DFT results

We ran r2SCAN-D4//ωB97X-D3(BJ) on the gas-phase dissociative ionization e⁻ + RuCp(allyl)(CO) → Ru(allyl)(CO) + Cp⁺ + 2 e⁻ (remark: not checked against measurements) and found that its 0 K thermochemical limit for the reaction is 12.36 eV.
We ran B2GP-PLYP-D3(BJ)//ωB97X-D3(BJ) on the gas-phase ion-pair formation e⁻ + C2H6 → C2H5⁺ + H⁻ + e⁻ (parent molecule: ethane) (remark: not checked against measurements) and found that its 0 K thermochemical limit for the reaction is 11.77 eV.
We ran ωB97M-V//ωB97X-D3(BJ) on the gas-phase dissociative electron attachment e⁻ + GeF4(PMe3) → GeF3(PMe3) + F⁻ (remark: not checked against measurements) and found that its 0 K thermochemical limit for the reaction is 1.83 eV.
We ran PBE0-D3(BJ)//ωB97X-D3(BJ) on NNN⁻ formation by electron attachment to gas-phase HN3 with loss of a neutral hydrogen atom (parent molecule: hydrazoic acid) (remark: not checked against measurements) and found that its 0 K thermochemical limit for the reaction is 1.17 eV.
We ran PBE0-D3(BJ)//ωB97X-D3(BJ) on the gas-phase dissociative electron attachment e⁻ + SiH2F(NsBu2) → SiH2(NsBu2) + F⁻ (remark: not checked against measurements) and found that its 0 K thermochemical limit for the reaction is 3.18 eV.
We ran CCSD(T)//ωB97X-D3(BJ) on the gas-phase dissociative ionization e⁻ + GeMeBr → GeBr + CH3⁺ + 2 e⁻ (remark: not checked against measurements) and found that its 0 K thermochemical limit for the reaction is 12.48 eV.
When the dissociative (e,2e) ionization of gas-phase Zn(NCO) to Zn⁺ and neutral NCO is calculated with ωB97M-V//ωB97X-D3(BJ) (remark: not checked against measurements), the 0 K thermochemical limit for the reaction is 11.31 eV.
We ran ωB97M-V//ωB97X-D3(BJ) on the gas-phase dissociative ionization e⁻ + NEt → C2H5 + N⁺ + 2 e⁻ (parent molecule: ethylnitrene) (remark: not checked against measurements) and found that its 0 K thermochemical limit for the reaction is 17.71 eV.